First-principles data

- tetragonal B2In3N4P (No. 119): r²SCAN calculated density 5.937 g/cc, mean nearest-neighbour (NN) spacing 1.979 Å, lattice parameter a 3.222 Å, length of lattice vector c 24.42 Å, avg. NN distance at the In site (4 neighbors) 2.129 Å
- cubic TaMnCoAl intermetallic (No. 216), biaxially strained by +2.4% in the (110) plane: r²SCAN volume 13 A^3/atom
- Ge6SSe3Te2 (P3m1), +3% biaxial strain in the (0001) plane: HSE06 (remark: doubtful: the result may have an error that comes from the set-up or the analysis) distance from Ge to its farthest first-shell neighbor 3.114 Å
- tetragonal platinum lead phosphide Pt5PbP (No. 123): HSEsol+SOC calculated electronic band gap 0.0 eV
- Sc2Ag2Cu2CdIn (P-4m2): PBEsol (remark: without LO-TO splitting) maximum zone-center phonon frequency (no LO-TO splitting) 221 cm-1
- Fe2Pt6CuAg (Cm): LDA mean density of states in a window of roughly ±0.2 eV centred on E_F 0.712 states/eV per atom, spin polarization near the Fermi level -32.84 %, maximum atom-resolved spin moment 3.087 μB
- orthorhombic zirconium niobium titanium germanide Zr3NbTi2Ge4 (No. 38), +1.6% biaxial strain parallel to (100), zero out-of-plane strain: r²SCAN mean nearest-neighbour (NN) spacing 2.682 Å, distance from niobium to the closest atom in its first coordination shell 2.672 Å, distance from Nb to its farthest first-shell neighbor 2.800 Å
- layered hexagonal MgMoN2, +3% biaxial strain parallel to (0001), zero out-of-plane strain: PBEsol static ε_r 17
- trigonal GeSeZn (No. 156): r2SCAN+rVV10 calculated density 6.215 g/cc, mean nearest-neighbour (NN) spacing 2.648 Å, lattice parameter a 3.694 Å, length of lattice vector c 4.904 Å, avg. NN distance at the Zn site (6 neighbors) 2.657 Å
- Mg2Cu3Si-type Co3GeMn2, biaxially strained by -1.5% in the (11-20) plane: r²SCAN (11-20) out-of-plane strain 1.056 %
- RbInTe (Cmcm): optB88-vdW mean density of states in a window of roughly ±0.2 eV centred on E_F 0.105 states/eV per atom
- NiAg6 (R-3m): r²SCAN volume 16 A^3/atom
- monoclinic ordered ZnS0.5Se0.25Te0.25 (No. 6), biaxially strained by -2.4% in the (001) plane: evGW0@r2SCAN calculated E_g (direct) 1.981 eV
- monoclinic Fe5Al intermetallic (No. 12), spin-polarized, FM: LDA (remark: doubtful: it includes the strain energy of another functional's geometry) heat of formation -0.1 eV per atom
- orthorhombic yttrium tantalum oxide Y3TaO7 (No. 63): PBEsol (remark: doubtful) effective mass of electrons 0.96 mₑ
- tetragonal Mn4AuSn5 intermetallic (No. 123): PBEsol+DMFT calculated electronic band gap 0.0 eV